Simulation summary

## O vacancy with added 2 H near the interface of orthorhombic Hf0.5Zr0.5O2(100) on amorphous SiO2, 0.3 Å into the orthorhombic Hf0.5Zr0.5O2 from interface 1
HISS results
remark: one site in one model; a metastable level in HSE06; includes a wider rearrangement of the stack; the same calculation in HSE06 missed its lab check
position of the +2/+1 level above the valence-band top of orthorhombic Hf$_{0.5}$Zr$_{0.5}$O$_{2}$: 5.36 eV
position of the +1/0 level above the valence-band top of orthorhombic Hf$_{0.5}$Zr$_{0.5}$O$_{2}$: 3.63 eV